Li₂Sr₆SbAsO₁₂ (#148) / HSE06@PBE / calculated direct gap Eg,dir 5.212 eV
CuAlO2 (Pna21) / hybrid DFT (HSE06) / calculated direct gap Eg,dir 2.147 eV